Formula & Space group & System & Functional & Result \\
\hline
La4AgZn3 & P4/mmm & Mg replacing Ag (MgAg), 1 in every 4 substituted & DFT (PBEsol) & near-Fermi-level density of states (DOS, window half-width ≈ 0.4 eV) 0.947 states/eV per atom \\
MgLaIrGe2 & I-4m2 & (100) surface, 6.2 Å film & r2SCAN meta-GGA & workfunction 3.62 eV \\
WCrB (100) & Immm & 4.6 Å slab & HISS & calculated VBM–CBM gap 0.00 eV \\
Mg3Y3IrZn2 & P31m & neutral Zn monovacancy (VZn), periodic cell with 27 atoms & r2SCAN meta-GGA & mean outward relaxation of the nearest neighbours around the defect 0.009 Å; maximum atomic displacement in the host lattice 0.094 Å \\